First-principles data

r²SCAN + T-matrix and Boltzmann transport predicts that a Pd_Mg center in cubic MgO in Fm-3m (charge state +2, free-carrier scattering neglected, defect concentration 1 × 10²⁰ cm⁻³) (remark: this method missed its lab check on dopants that give free carriers) has an average phonon-defect scattering rate at 2 THz due to the mass difference only of 1.6 ns⁻¹, an average phonon-defect scattering rate at 3 THz due to the mass difference only of 17 ns⁻¹, an average phonon-defect scattering rate at 4 THz due to the mass difference only of 220 ns⁻¹, an average phonon-defect scattering rate at 6 THz due to the mass difference only of 82 ns⁻¹, an average phonon-defect scattering rate at 8 THz due to the mass difference only of 30 ns⁻¹ and an average phonon-defect scattering rate at 12 THz due to the mass difference only of 21 ns⁻¹.
HSE06 gives an O atom (bonded to 2 Si at 1.62 to 1.63 Å with an angle of 143°; 4.3 Å from the defect's centre; 0.6 Å into the amorphous SiO2 from the interface) at a Si vacancy with added 2 H (charge 0; 3.4 Å into the Si from the interface) in a stack of (001)Si/SiO2 structure (model no. 3) (remark: one small model of the interface) a q_IAO(O) in the ground state of -0.90 e.
r²SCAN on HSE06 geometries predicts that Ga on Al's site next to a vacancy of Al in alpha-Al2O3 in R-3c (charge -2, spin 1/2, about C1 symmetry, nucleus: Al with 6 O at 1.90 to 1.94 Å, part of the defect, 3.79 Å from the atom with the most spin) (remark: the isotropic part lacks core polarization) has an a_iso(²⁷Al) of -0.56 MHz and an axial part b of the aluminum-27 hyperfine interaction (A∥ = A_iso + 2b) of 0.31 MHz.
HSE06 on r²SCAN geometries predicts that an O atom (bonded to 3 In and 1 Zn; 3.00 Å from the defect) at an O vacancy holding one H (charge -1; as H on metal; the missing O was bonded to 2 In and 1 Ga; nearest metals In at 2.0 Å, Ga at 2.2 Å, In at 2.3 Å, In at 3.4 Å and Ga at 3.6 Å) in amorphous phase of In-Ga-Zn-O with 3:1:1 cation stoichiometry (remark: such values missed their lab check; a learned potential made the glass; metals trap two of the electrons, and in HSE06 such forms are almost never as stable as charge +1; the sign means little, as η is near 1) has a NQCC C_Q for ¹⁷O of -3.91 MHz.
PBEsol gives Si solute diffusion along the fcc-Ir Σ7 (321)/[-111] symmetric tilt GB (remark: the same calculation in r2SCAN missed its lab check) an energy of substitutional Si relative to the lowest-energy Si configuration there of 0.00 eV, an energy of the Si–vacancy complex on Ir sites above the most stable Si configuration there of 1.27 eV and a ΔE of the Si interstitial or interstitialcy vs. the most stable Si configuration there of 0.33 eV.
r2SCAN gives interfacial diffusion of B at the Cu(111)/Ru(0001) coincidence interface (13:12 lattice match, 16.1° rotation, strains of -2.7% and -2.7% in Ru) (remark: this method missed its lab check; an idealized interface) an activation energy for diffusion along [-101] (including any defect formation energy) of 0.81 eV, an activation energy for diffusion along [1-21] (including any defect formation energy) of 0.81 eV, an activation energy in the easiest direction minus the bulk value of -0.14 eV and an Ea,gb(min) − Ea,bulk + ΔE_seg of -1.83 eV.
PBEsol gives a Fe monomer on bare AlN(10-10) (remark: the same calculation in r2SCAN+rVV10 missed its lab check on metal adatoms) an E_ads (vs. isolated atom, negative = bound) of -2.959 eV.
r²SCAN+rVV10 gives the reaction SiH2(g) + NH2* → NH(SiH3)* (insertion in a surface bond) at a surface In atom on InN(0001) with H background coverage around the reaction site (0.75 ML H coverage, H on an adjacent In, 1.30 nm² surface cell) (remark: the surface rearranged as it relaxed) a net Bader charge of the reacting N atom at the saddle point of -1.52 e, a net Bader charge of the reacting H atom at the saddle point of -0.09 e and a net Bader charge of the reacting Si atom at the saddle point of 2.09 e.